{"formula": "rutile TiO2 with 1 In for Ti and 1 interstitial H in 16 formula units", "case": "lowest arrangement found, stress-free, space group P1, the ideal rutile cell's axes a ≤ b", "xc": "PBEsol on r²SCAN+rVV10 geometries", "remark": "this method missed its lab check; the rutile cell can't hold a distortion that may lower it", "optical permittivity along a": 6.86, "optical permittivity along b": 6.90, "optical permittivity along c": 8.15}
{"formula": "perovskite BaZrO3 with 1 Zr for Ba and 1 Ba vacancy in 8 formula units", "case": "lowest arrangement found, stress-free, space group Pmm2, pseudocubic axes a ≤ b ≤ c", "xc": "DFT-LDA", "remark": "the same calculation in PBEsol on the r2SCAN+rVV10 structure missed its lab check", "optical permittivity along a": 5.02, "optical permittivity along b": 4.94, "optical permittivity along c": 4.73}
{"formula": "perovskite SrTiO3 with 3 Nd for Sr and 3 Al for Ti in 8 formula units", "case": "one quasi-random cell, stress-free, space group P1, pseudocubic axes a ≤ b ≤ c", "xc": "DFT (PBEsol)", "remark": "the same calculation in PBEsol on the r2SCAN+rVV10 structure missed its lab check", "optical permittivity along a": 5.48, "optical permittivity along b": 5.57, "optical permittivity along c": 5.44}
{"formula": "rutile TiO₂/SiO₂ (101) superlattice", "case": "3 and 1 cation planes in turn, stress-free, space group P21/c, the ideal rutile cell's axes", "xc": "DFT-LDA", "remark": "the same calculation in PBEsol on the r2SCAN+rVV10 structure missed its lab check", "optical permittivity along a": 6.28, "optical permittivity along b": 6.42, "optical permittivity along c": 7.29}